Simulation summary

Compound & System & Functional & Normal translational energy E$_{n}$ of B at time 82.53 fs [eV] \\
\hline
free monolayer of h-BN & recoil ejection of B from the surface, kick 50° from the outward normal at a random open azimuth to the B atom, which has 3 B-N bonds to the surface and is outermost, 4.06 nm² cell at 0 K, one trajectory after a recoil of 20.46 eV & r²SCAN molecular dynamics & 0.08 \\